[RPBE//r²SCAN+rVV10] clean (110) surface of molybdenum, inhibitor layer of 3-hexyne (bound by hexyne → C6H9* + ½ H2), 1.54 nm² cell (remark: r2SCAN+rVV10 missed its lab check on layers' densities and losses): areal density at saturation (limit: no sites left, or further molecules bound more than 2.0 eV less strongly than the first) = 2.6 molecules per nm²